DFT results

Calculations on an isolated Ti⁰–Rh⁰ atom pair (lowest potential curve found, separated-atom asymptote set to zero) with scalar-relativistic PBE0 (remark: not checked against measurements) yield an interaction energy (1.2 Å apart) of 33.78 eV, an interaction energy (1.3 Å apart) of 17.99 eV, an interaction energy (1.4 Å apart) of 8.297 eV, an interaction energy (1.5 Å apart) of 2.436 eV, an interaction energy (1.6 Å apart) of -0.928 eV and an interaction energy (1.8 Å apart) of -3.598 eV.
With scalar-relativistic Hartree-Fock, we obtain for an isolated Al⁰–S⁰ atom pair (lowest potential curve found, separated-atom asymptote set to zero) (remark: not checked against measurements) an interaction energy (0.4 Å apart) of 1025.3 eV, an interaction energy (0.45 Å apart) of 776.8 eV, an interaction energy (0.5 Å apart) of 572.3 eV, an interaction energy (0.6 Å apart) of 323.9 eV, an interaction energy (0.7 Å apart) of 196.0 eV and an interaction energy (0.8 Å apart) of 125.8 eV.
Calculations on an isolated Ge⁰–Kr⁰ atom pair (lowest potential curve found, separated-atom asymptote set to zero) with scalar-relativistic Hartree-Fock (remark: not checked against measurements) yield an interaction energy (1.2 Å apart) of 65.44 eV, an interaction energy (1.3 Å apart) of 45.11 eV, an interaction energy (1.4 Å apart) of 31.18 eV, an interaction energy (1.5 Å apart) of 21.63 eV, an interaction energy (1.6 Å apart) of 15.07 eV and an interaction energy (1.8 Å apart) of 7.451 eV.
Calculations on an isolated pair of neutral Zr and Bi atoms (lowest electronic state found, relative to the separate atoms) with scalar-relativistic CCSD(T) (remark: not checked against measurements) yield an interaction energy (0.5 Å apart) of 3852.8 eV, an interaction energy (0.6 Å apart) of 2136.6 eV, an interaction energy (0.7 Å apart) of 1259.9 eV, an interaction energy (0.8 Å apart) of 759.5 eV, an interaction energy (0.9 Å apart) of 470.0 eV and an interaction energy (1 Å apart) of 301.3 eV.
Calculations on an isolated Ne⁰–Xe⁰ atom pair (lowest potential curve found, separated-atom asymptote set to zero) with scalar-relativistic r2SCAN (remark: this method missed its lab check on noble gases' repulsion below 80 eV) yield an interaction energy (1.1 Å apart) of 62.46 eV, an interaction energy (1.2 Å apart) of 42.25 eV, an interaction energy (1.3 Å apart) of 29.64 eV, an interaction energy (1.4 Å apart) of 21.43 eV, an interaction energy (1.5 Å apart) of 15.78 eV and an interaction energy (1.6 Å apart) of 11.70 eV.
With scalar-relativistic Hartree-Fock, we obtain for an isolated Y⁰–Xe⁰ atom pair (lowest potential curve found, separated-atom asymptote set to zero) (remark: not checked against measurements) an interaction energy (2.4 Å apart) of 3.459 eV, an interaction energy (2.6 Å apart) of 1.998 eV, an interaction energy (2.8 Å apart) of 1.217 eV, an interaction energy (3 Å apart) of 0.794 eV, an interaction energy (3.25 Å apart) of 0.507 eV and an interaction energy (3.5 Å apart) of 0.342 eV.
With scalar-relativistic Hartree-Fock, we obtain for an isolated Sb⁰–Hf⁰ atom pair (lowest potential curve found, separated-atom asymptote set to zero) (remark: not checked against measurements; lacks spin-orbit coupling, which matters here) an interaction energy (1.1 Å apart) of 189.0 eV, an interaction energy (1.2 Å apart) of 126.2 eV, an interaction energy (1.3 Å apart) of 85.05 eV, an interaction energy (1.4 Å apart) of 57.89 eV, an interaction energy (1.5 Å apart) of 39.94 eV and an interaction energy (1.6 Å apart) of 27.55 eV.
With scalar-relativistic r2SCAN, we obtain for an isolated H⁰–V⁰ atom pair (lowest potential curve found, separated-atom asymptote set to zero) (remark: not checked against measurements; r2SCAN's free V atom has a configuration that isn't the lowest in CCSD(T)) an interaction energy (0.35 Å apart) of 179.4 eV, an interaction energy (0.4 Å apart) of 126.7 eV, an interaction energy (0.45 Å apart) of 91.07 eV, an interaction energy (0.5 Å apart) of 66.63 eV, an interaction energy (0.6 Å apart) of 37.38 eV and an interaction energy (0.7 Å apart) of 21.89 eV.
Calculations on an isolated H⁰–Xe⁰ atom pair (lowest potential curve found, separated-atom asymptote set to zero) with scalar-relativistic r2SCAN (remark: not checked against measurements) yield an interaction energy (0.25 Å apart) of 721.1 eV, an interaction energy (0.3 Å apart) of 486.8 eV, an interaction energy (0.35 Å apart) of 339.6 eV, an interaction energy (0.4 Å apart) of 245.1 eV, an interaction energy (0.45 Å apart) of 182.6 eV and an interaction energy (0.5 Å apart) of 139.7 eV.
With scalar-relativistic MP2, we obtain for an isolated Y⁰–Sb⁰ atom pair (lowest potential curve found, separated-atom asymptote set to zero) (remark: not checked against measurements) an interaction energy (1.5 Å apart) of 35.65 eV, an interaction energy (1.8 Å apart) of 10.41 eV, an interaction energy (2 Å apart) of 3.562 eV, an interaction energy (2.2 Å apart) of -0.490 eV and an interaction energy (2.4 Å apart) of -2.067 eV.
Calculations on a system of two uncharged Cs atoms in free space (lowest potential curve found, separated-atom asymptote set to zero) with scalar-relativistic Hartree-Fock (remark: not checked against measurements) yield an interaction energy (3.75 Å apart) of 0.527 eV and an interaction energy (4 Å apart) of 0.350 eV.
With scalar-relativistic MP2, we obtain for an isolated Sc⁰–Fe⁰ atom pair (lowest potential curve found, separated-atom asymptote set to zero) (remark: not checked against measurements) an interaction energy (0.25 Å apart) of 6325.7 eV, an interaction energy (0.3 Å apart) of 4055.9 eV, an interaction energy (0.35 Å apart) of 2714.9 eV, an interaction energy (0.4 Å apart) of 1898.7 eV, an interaction energy (0.45 Å apart) of 1381.6 eV and an interaction energy (0.5 Å apart) of 1024.4 eV.
Calculations on an isolated Mg⁰–Cd⁰ atom pair (lowest potential curve found, separated-atom asymptote set to zero) with scalar-relativistic r2SCAN (remark: not checked against measurements) yield an interaction energy (0.5 Å apart) of 1108.7 eV, an interaction energy (0.6 Å apart) of 632.2 eV, an interaction energy (0.7 Å apart) of 386.4 eV, an interaction energy (0.8 Å apart) of 248.3 eV, an interaction energy (0.9 Å apart) of 160.7 eV and an interaction energy (1 Å apart) of 102.8 eV.
With scalar-relativistic Hartree-Fock, we obtain for an isolated Ar⁰–Nb⁰ atom pair (lowest potential curve found, separated-atom asymptote set to zero) (remark: not checked against measurements) an interaction energy (0.6 Å apart) of 790.6 eV, an interaction energy (0.7 Å apart) of 493.4 eV, an interaction energy (0.8 Å apart) of 315.8 eV, an interaction energy (0.9 Å apart) of 203.5 eV, an interaction energy (1 Å apart) of 133.9 eV and an interaction energy (1.1 Å apart) of 90.13 eV.
Calculations on a system of two uncharged Xe atoms in free space (lowest potential curve found, separated-atom asymptote set to zero) with scalar-relativistic PBE0 (remark: the same calculation in r2SCAN missed its lab check on noble gases' repulsion below 80 eV) yield an interaction energy (0.35 Å apart) of 10353.9 eV, an interaction energy (0.4 Å apart) of 7228.6 eV, an interaction energy (0.45 Å apart) of 5186.4 eV, an interaction energy (0.5 Å apart) of 3814.3 eV, an interaction energy (0.6 Å apart) of 2115.2 eV and an interaction energy (0.7 Å apart) of 1283.4 eV.
With scalar-relativistic r2SCAN, we obtain for an isolated pair of neutral Si and Sn atoms (lowest electronic state found, relative to the separate atoms) (remark: not checked against measurements) an interaction energy (2.2 Å apart) of -2.413 eV.
Calculations on an isolated Zn⁰–Sn⁰ atom pair (lowest potential curve found, separated-atom asymptote set to zero) with scalar-relativistic CCSD(T) (remark: not checked against measurements) yield an interaction energy (0.8 Å apart) of 430.9 eV, an interaction energy (0.9 Å apart) of 272.7 eV, an interaction energy (1 Å apart) of 170.0 eV, an interaction energy (1.1 Å apart) of 105.8 eV, an interaction energy (1.2 Å apart) of 66.66 eV and an interaction energy (1.3 Å apart) of 42.57 eV.
Calculations on an isolated Cr⁰–Sn⁰ atom pair (lowest potential curve found, separated-atom asymptote set to zero) with scalar-relativistic ωB97M-V (remark: not checked against measurements) yield an interaction energy (2.2 Å apart) of -0.197 eV and an interaction energy (2.4 Å apart) of -1.015 eV.
Calculations on an isolated C⁰–As⁰ atom pair (lowest potential curve found, separated-atom asymptote set to zero) with scalar-relativistic CCSD(T) (remark: not checked against measurements) yield an interaction energy (0.4 Å apart) of 814.7 eV, an interaction energy (0.45 Å apart) of 578.4 eV, an interaction energy (0.5 Å apart) of 419.1 eV, an interaction energy (0.6 Å apart) of 234.2 eV, an interaction energy (0.7 Å apart) of 140.0 eV and an interaction energy (0.8 Å apart) of 86.61 eV.
With scalar-relativistic ωB97M-V, we obtain for an isolated Ca⁰–Lu⁰ atom pair (lowest potential curve found, separated-atom asymptote set to zero) (remark: not checked against measurements) an interaction energy (1.3 Å apart) of 43.06 eV, an interaction energy (1.4 Å apart) of 29.92 eV, an interaction energy (1.5 Å apart) of 21.04 eV, an interaction energy (1.6 Å apart) of 14.99 eV, an interaction energy (1.8 Å apart) of 7.791 eV and an interaction energy (2 Å apart) of 4.297 eV.
With scalar-relativistic CCSD(T), we obtain for an isolated Fe⁰–Ga⁰ atom pair (lowest potential curve found, separated-atom asymptote set to zero) (remark: not checked against measurements) an interaction energy (0.25 Å apart) of 8520.8 eV, an interaction energy (0.3 Å apart) of 5529.6 eV, an interaction energy (0.35 Å apart) of 3799.8 eV, an interaction energy (0.7 Å apart) of 402.4 eV, an interaction energy (0.8 Å apart) of 248.3 eV and an interaction energy (0.9 Å apart) of 152.8 eV.
With scalar-relativistic r2SCAN, we obtain for an isolated Ru⁰–W⁰ atom pair (lowest potential curve found, separated-atom asymptote set to zero) (remark: not checked against measurements) an interaction energy (0.8 Å apart) of 636.4 eV, an interaction energy (0.9 Å apart) of 371.9 eV and an interaction energy (1 Å apart) of 219.5 eV.
With scalar-relativistic Hartree-Fock, we obtain for an isolated Sr⁰–Te⁰ atom pair (lowest potential curve found, separated-atom asymptote set to zero) (remark: not checked against measurements) an interaction energy (1.3 Å apart) of 86.40 eV, an interaction energy (1.4 Å apart) of 61.17 eV, an interaction energy (1.5 Å apart) of 43.65 eV, an interaction energy (1.6 Å apart) of 31.29 eV, an interaction energy (1.8 Å apart) of 16.09 eV and an interaction energy (2 Å apart) of 7.670 eV.
Calculations on an isolated Ru⁰–Tl⁰ atom pair (lowest potential curve found, separated-atom asymptote set to zero) with scalar-relativistic r2SCAN (remark: not checked against measurements) yield an interaction energy (0.9 Å apart) of 459.1 eV and an interaction energy (1 Å apart) of 288.6 eV.